Computed values

B3N5Sc2 [R3m]
functional: CHGNet 0.3.0 (machine-learned potential)
V/N: 8.8 Å^3/atom